DFT-r2SCAN predicts that LiV3Se4 (P-43m, #215) has a volume per atom of 23.7 Å3/atom.

DFT-r2SCAN gives ordered Sc0.25Ga0.75N (Pmn21, #31) a mass density of 5.61 g/cm^3, a formation energy ΔE_cp relative to the most competing phases of 62 meV atom⁻¹ and a cohesive energy per atom of 4.94 eV atom⁻¹.

r2SCAN+U predicts that AgCuF3 (P-1, #2) has a spin-spiral energy gain over the lowest collinear state of 0.0 meV per magnetic atom, a fraction of the spin-twist energy cost canceled by competing exchange interactions of 5 %, an angle away from parallel or antiparallel alignment for the spiral's nearest rotating spins of 0.00 degrees and a spin rotation per unit length along the spiral propagation direction of 0 ° per nm.

DFT-r2SCAN predicts that Cu2RuO3 (C2/m, #12) (remark: the magnetic order is undecided) has a net magnetic moment μ of 0.16 μ_B/atom.

DFT-r2SCAN gives Sr7Al6ZrO18 (R-3) a volume per atom of 12.3 Å3/atom.

DFT-r2SCAN predicts that Mo3B (Pnma, #62) has a mass density of 9.43 g/cm^3, a formation energy ΔE_cp relative to the most competing phases of 94 meV atom⁻¹, a cohesive energy per atom of 5.94 eV atom⁻¹ and a Fermi-level density of states of 0.51 per eV per atom.

r2SCAN+rVV10 predicts that 2H-WSe2 (P63/mmc) has a modulus of rigidity (G) of 38 GPa and a Young's modulus of elasticity of 92 GPa. Measurements on WSe2 (P63/mmc) find a Young's modulus of 258.6 GPa (monolayer).

r2SCAN+rVV10 gives TlCaCd4O(OH)6F5 (Pm, #6) an enthalpy of formation of -1.76 eV atom⁻¹.